Crystal; Symmetry; System; Method; Remark; Result
rhodium platinum boride (Rh5PtB6); #155; neutral B interstitial, 24 atoms per supercell; RPBE; -; density of states within about 0.4 eV of the Fermi energy 0.293 states/eV per atom
intermetallic Ru3Ir5; #38; Cu atom occupying a Ru lattice site (site 1 of 3), 16.7% Cu substitution; optB88-vdW; -; density of states within about 0.4 eV of the Fermi energy 0.992 states/eV per atom
HfNbN2; P3m1; neutral Hf vacancy, 36-atom cell; PBE; -; density of states within about 0.4 eV of the Fermi energy 0.288 states/eV per atom
intermetallic RbAu4In6; #187; -; LDA; doubtful; density of states within about 0.4 eV of the Fermi energy 0.322 states/eV per atom
TaSnS2; P63/mmc; neutral Ta vacancy, 32-atom cell; PBEsol; -; density of states within about 0.4 eV of the Fermi energy 0.408 states/eV per atom
W2Ta2S3Te3Se2; P3m1; -; rVV10; -; density of states within about 0.4 eV of the Fermi energy 0.495 states/eV per atom
SnSi3C4; #8; -; LDA; -; density of states within about 0.4 eV of the Fermi energy 0.236 states/eV per atom
calcium platinum oxide (CaPt3O4); #223; neutral Pt-on-Ca antisite, 32 atoms per supercell; PBEsol; -; density of states within about 0.4 eV of the Fermi energy 0.393 states/eV per atom
niobium tantalum vanadium oxide (NbTaV2O8); #6; -; PBEsol; -; "density of states within about 0.4 eV of the Fermi energy 0.402 states/eV per atom; spin polarization near the Fermi level 72.08 %; maximum local spin moment 1.747 μ_B"
Ta3Mn3Sn2; P-6m2; -; LAK; -; "density of states within about 0.4 eV of the Fermi energy 0.804 states/eV per atom; spin polarization near the Fermi level -21.14 %; maximum local spin moment 3.418 μ_B"
AlIn2AsSb2; #156; Sn atom occupying an Al lattice site, sublattice concentration 1/4; PBE; -; density of states within about 0.4 eV of the Fermi energy 0.128 states/eV per atom
aurostibite (AuSb2); -; Bi atom occupying a Sb lattice site, 12.5% Bi substitution; BLYP; -; density of states within about 0.4 eV of the Fermi energy 0.433 states/eV per atom